DFT results

AgMnF5 in P-1
functional: r²SCAN+U
resistivity–mean free path product along the worst axis: 209 ×10⁻¹⁶ Ω m²
current spin polarisation P: 100 %